| Compound | System | Functional | Remark | P vibrational frequency (lowest of three modes, frozen lattice) [1/cm] | Middle of three vibrational eigenfrequencies with only the P atom free to move [1/cm] | Highest of the three vibrational frequencies of P (host atoms fixed) [1/cm] |
|---|---|---|---|---|---|---|
| atomic P on the Si-terminated C49-TiSi2(021) surface | axes a < c < b, 1.2 P atoms/nm², most stable site | rev-vdW-DF2 | the real surface would probably be partly covered by its own adatoms | 22 | 270 | 344 |